First-principles data

We ran r²SCAN ΔSCF on r²SCAN+rVV10 geometries on a C atom (bonded to H and 2 O, and to O of the surface) of intact adsorbed HCOOH on hydroxylated bixbyite In2O3(111) surface with 3.4 bridging OH groups per nm² (adsorbate coverage of 0.56 per nm²) (remark: at best metastable, as a reacted form is lower) and found that its C 1s BE (vs. E_vac of the adsorbate-free surface, one-point calibration to experiment) is 292.91 eV.